Simulation summary

Calculations on tetragonal AlGeTaO6 (No. 102) (uniaxial strain ∥ [001]: +1%) with PET-OMat-S+D3(BJ) (machine-learned potential) yield an energy relative to the unstrained cell of 1.224 meV/atom and a uniaxial stress, positive in tension of 3.811 GPa. Calculations on A15 Nb3Au ((111) plane strained biaxially by +3%) with MACE-MPA-0 (machine-learned potential) yield an energy relative to the unstrained cell of 21.34 meV/atom and a mean in-plane stress, positive in tension of 6.244 GPa. With MACE-MPA-0 (machine-learned potential), we obtain for rosiaite-type lead metaantimonate ((0001) plane strained biaxially by -1.5%) an energy relative to the unstrained cell of 5.432 meV/atom and a mean in-plane stress, positive in tension of -3.825 GPa. Calculations on trigonal Ga5AlAs4Sb2 (No. 156) ((0001) plane strained biaxially by +1.2%) with PET-OMat-S (machine-learned potential) yield an energy relative to the unstrained cell of 2.912 meV/atom and a mean in-plane stress, positive in tension of 1.464 GPa. With MACE-MPA-0 (machine-learned potential), we obtain for cubic MoCo4Pt (No. 216) ((001) plane strained biaxially by +2%) an energy relative to the unstrained cell of 9.920 meV/atom and a mean in-plane stress, positive in tension of 6.327 GPa. With PET-OMat-S (machine-learned potential), we obtain for orthorhombic ZrPtGe (No. 62) ((001) plane strained biaxially by +0.5%) an energy relative to the unstrained cell of 0.763 meV/atom and a mean in-plane stress, positive in tension of 1.386 GPa. Calculations on In2Al4As5Bi (P3m1) (-2.25% biaxial strain in the (0001) plane) with DFT (PBEsol) yield an energy relative to the unstrained cell of 10.99 meV/atom and a mean in-plane stress, positive in tension of -2.997 GPa. With PET-OMat-S (machine-learned potential), we obtain for tetragonal ordered InP0.4As0.6 (No. 119) (+1.6% (110) biaxial strain, out-of-plane dimension fixed) an energy relative to the unstrained cell of 5.005 meV/atom and a mean in-plane stress, positive in tension of 1.704 GPa. Calculations on kyanite (Al2SiO5) (P-1) (-1.6% uniaxial strain along [100]) with rigid-ion Morse (force field) yield an energy relative to the unstrained cell of 2.329 meV/atom and a uniaxial stress, positive in tension of -5.213 GPa. With GFN1-xTB (tight binding), we obtain for In3PAs2 (Imm2) (+1.6% biaxial strain in the (001) plane, other dimensions held) an energy relative to the unstrained cell of 5.138 meV/atom and a mean in-plane stress, positive in tension of 1.804 GPa. Calculations on monoclinic La4AgS7 (No. 12) (+2.4% (010) biaxial strain, out-of-plane dimension fixed) with DFT (PBEsol) yield an energy relative to the unstrained cell of 11.69 meV/atom and a mean in-plane stress, positive in tension of 3.146 GPa. With DFT (PBEsol), we obtain for tetragonal Li4UO5 (No. 87) ((001) plane strained biaxially by +2.25%) an energy relative to the unstrained cell of 4.451 meV/atom and a mean in-plane stress, positive in tension of 2.995 GPa. With MACE-MPA-0 (machine-learned potential), we obtain for 1T-palladium diselenide (uniaxial strain ∥ [0001]: +1.2%) an energy relative to the unstrained cell of 0.292 meV/atom and a uniaxial stress, positive in tension of 0.362 GPa. With CHGNet 0.3.0 (machine-learned potential), we obtain for hexagonal ScV2 (No. 191) (+3% (0001) biaxial strain, out-of-plane dimension fixed) an energy relative to the unstrained cell of 19.75 meV/atom and a mean in-plane stress, positive in tension of 4.919 GPa. With Stillinger-Weber (force field), we obtain for rhombohedral Cd5Hg2Te7 (No. 160) ((0001) plane strained biaxially by +3%) an energy relative to the unstrained cell of 14.15 meV/atom and a mean in-plane stress, positive in tension of 2.164 GPa. With HSE06 hybrid DFT, we obtain for orthorhombic CoAl2SO8 (No. 65) (+1.6% (001) biaxial strain, out-of-plane dimension fixed) (remark: doubtful: two programs disagree under PBEsol) an energy relative to the unstrained cell of 5.934 meV/atom. With PET-OMat-S (machine-learned potential), we obtain for rhombohedral Ga3AlBSb5 (No. 160) ((0001) plane strained biaxially by +3%) an energy relative to the unstrained cell of 15.74 meV/atom and a mean in-plane stress, positive in tension of 2.929 GPa. With PET-OMAD-S (machine-learned potential), we obtain for tetragonal dimolybdenum boride (uniaxial strain ∥ [001]: -0.5%) an energy relative to the unstrained cell of 0.258 meV/atom and a uniaxial stress, positive in tension of -1.402 GPa. Calculations on triclinic C4H5N3O5 (No. 2) (+1.5% (001) biaxial strain, out-of-plane dimension fixed) with r2SCAN+D3(BJ) yield an energy relative to the unstrained cell of 0.713 meV/atom and a mean in-plane stress, positive in tension of 0.777 GPa. With GFN1-xTB (tight binding), we obtain for orthorhombic Ti3VN4 (No. 65) ((001) plane strained biaxially by -0.75%) an energy relative to the unstrained cell of 0.885 meV/atom and a mean in-plane stress, positive in tension of -2.789 GPa. Calculations on B1 barium sulfide ((111) plane strained biaxially by +0.8%) with DFT (PBEsol) yield an energy relative to the unstrained cell of 0.828 meV/atom and a mean in-plane stress, positive in tension of 0.564 GPa. Calculations on MoGa2 (P6222) (+1.5% biaxial strain in the (0001) plane, other dimensions held) with PET-OMat-S (machine-learned potential) yield an energy relative to the unstrained cell of 7.149 meV/atom and a mean in-plane stress, positive in tension of 4.108 GPa. Calculations on orthorhombic CoPt3Ni4 (No. 44) ((100) plane strained biaxially by -1%) with PET-OMat-S (machine-learned potential) yield an energy relative to the unstrained cell of 2.059 meV/atom and a mean in-plane stress, positive in tension of -2.658 GPa. Calculations on triclinic Na2Ba2UO2S4 (No. 2) ((001) plane strained biaxially by +1.5%) with DFT (PBEsol) yield an energy relative to the unstrained cell of 2.150 meV/atom and a mean in-plane stress, positive in tension of 0.980 GPa. Calculations on monoclinic Na2CaHfTe4 (No. 10) ((010) plane strained biaxially by -1%) with r2SCAN+D3(BJ)-ATM yield an energy relative to the unstrained cell of 1.332 meV/atom and a mean in-plane stress, positive in tension of -0.723 GPa. With MACE-MPA-0 (machine-learned potential), we obtain for antiperovskite Sr3SnO (Pm-3m) (-2% biaxial strain in the (001) plane) an energy relative to the unstrained cell of 7.187 meV/atom and a mean in-plane stress, positive in tension of -2.188 GPa. With PET-OMAD-S (machine-learned potential), we obtain for tetragonal Ca2MgNi4Al3 (No. 115) (uniaxial strain ∥ [001]: +1.6%) an energy relative to the unstrained cell of 0.534 meV/atom and a uniaxial stress, positive in tension of 0.639 GPa. With r2SCAN meta-GGA, we obtain for Y2Au3Si (Pmm2) (+0.5% biaxial strain in the (100) plane) (remark: doubtful) an energy relative to the unstrained cell of 0.901 meV/atom. Calculations on hexagonal ordered Cd2PdGa0.5Al0.5 (No. 187) ((0001) plane strained biaxially by -1.2%) with DFT (PBEsol) (remark: doubtful) yield an energy relative to the unstrained cell of 3.282 meV/atom. Calculations on 3R-cuprous aluminate (uniaxial strain ∥ [0001]: -1%) with DFT-LDA yield an energy relative to the unstrained cell of 1.841 meV/atom and a uniaxial stress, positive in tension of -5.879 GPa. Calculations on hexagonal GeC (germanium carbide) (No. 194) (uniaxial strain ∥ [0001]: -2.4%) with r2SCAN+rVV10 yield an energy relative to the unstrained cell of 1.196 meV/atom and a uniaxial stress, positive in tension of -0.877 GPa. With DFT (PBEsol), we obtain for tetragonal CdZnGeSe4 (No. 82) (-4.5% (001) biaxial strain, out-of-plane dimension fixed) an energy relative to the unstrained cell of 40.73 meV/atom and a mean in-plane stress, positive in tension of -6.380 GPa.